DFT results

Al3B2Sb5 in R3m by GGA-PBEsol (remark: without LO-TO splitting) -> highest zone-center phonon 538 cm⁻¹
Ba2Bi3 in Immm, orthorhombic, (001)-plane biaxial strain: +2%, cell clamped out of plane by r²SCAN (remark: without LO-TO splitting) -> highest zone-center phonon 97 cm⁻¹
KN3 in R-3m, rhombohedral by DFT-LDA -> calculated band gap 4.08 eV
Al3Ru2 in I4/mmm, tetragonal by GGA-PBEsol -> phonon-limited resistivity at 300 K 8.8 μΩ cm